Computed values

Compound	Case	Functional	Result
Si(111) with every top Si atom bearing a single H	etch step (*Si)2SiF2 + HF(g) + HF(g) → (*Si)SiF3 + *SiH + HF(g) (HF breaking the Si-Si back bond, with a second HF as the proton's relay; once the site has reacted with 1 HF), surface area of 1.15 nm² per cell	r2SCAN+rVV10	zero-point correction to the activation barrier from the adsorbed state -0.15 eV; ZPE(TS) − ZPE(separated reactants) 0.00 eV; zero-point energy correction to the co-adsorption energy of the reactant pair before reaction 0.15 eV; ΔZPE of reaction (separated reactants → separated products) 0.04 eV
otherwise H-covered Si(001)-2×1	reaction Ge2H6(g) → GeH3* + GeH3* (dissociative adsorption; GeH3 goes to the Si atom and GeH3 to the As atom) at the two atoms of one dimer (bare Si and bare As), 2.36 nm² cell	r2SCAN+rVV10	zero-point energy correction to the activation energy from the adsorbed state -0.07 eV; zero-point correction to E_TS, with the separated reactants as the zero of energy -0.05 eV; zero-point vibrational energy (ZPVE) correction to the adsorption energy of the reactant before it reacts 0.02 eV; ZPE correction to the reaction energy, separated reactants → product 0.02 eV
clean Si(001)-2×1, with one Ge atom in the nearest like top site that isn't bonded to the site	reaction AsH3(g) → AsH2* + H* (dissociative adsorption) at the two atoms of one dimer (bare Si and bare Si), 2.36 nm² cell	r2SCAN+rVV10	zero-point energy correction to the activation energy from the adsorbed state -0.08 eV; zero-point correction to E_TS, with the separated reactants as the zero of energy -0.01 eV; zero-point vibrational energy (ZPVE) correction to the adsorption energy of the reactant before it reacts 0.07 eV; ZPE correction to the reaction energy, separated reactants → product 0.07 eV
OH-terminated SiO₂(101) (α-cristobalite, single silanols, 4.9 OH nm⁻²)	etch step (*O)3SiF + HF(g) + iPrOH(g) → (*O)2SiF2 + *OH + CH3(CH(CH3)(OH))(g) (HF breaking the Si-O back bond, with iPrOH as the proton's relay), simulation cell of 1.63 nm²	r2SCAN+rVV10	ZPE correction to the activation energy from the adsorbed state 0.03 eV; ZPE correction to E_TS (referenced to the separated reactants) 0.14 eV; zero-point contribution to the pre-reaction co-adsorption energy of the two molecules 0.11 eV; ΔZPE of reaction (isolated reactants to isolated products) 0.09 eV